1. orthorhombic potassium lithium cobalt oxide KLiCoO3 [Cmcm]: r2SCAN meta-GGA T_MFA 112 K, Θ_CW -122 K, spin-wave bandwidth 21 meV, fastest spin-wave speed 8.4 km s⁻¹
2. rhombohedral cesium lead copper chloride CsPb3Cu4Cl12 [R32]: r2SCAN meta-GGA T_MFA 35 K, Θ_CW 35 K, spin-wave bandwidth 105 meV, spin wave stiffness D 553 meV Å², exchange stiffness 0.36 pJ/m
3. rhombohedral barium gadolinium manganese oxide Ba4GdMn3O12 [R-3m]: r2SCAN meta-GGA T_MFA 92 K, Θ_CW 24 K, spin wave stiffness D 39 meV Å², exchange stiffness 0.50 pJ/m
4. Y3Sc3IrSi2 [P-62m]: r2SCAN meta-GGA T_MFA 77 K
5. tetragonal zirconium gallium germanide Zr5Ga2Ge [I4/mcm]: r2SCAN meta-GGA T_MFA 366 K, Θ_CW 345 K
6. tetragonal scandium titanium germanide ScTiGe [I4/mmm]: r2SCAN meta-GGA T_MFA 429 K, Θ_CW 424 K, spin wave stiffness D 302 meV Å², exchange stiffness 3.5 pJ/m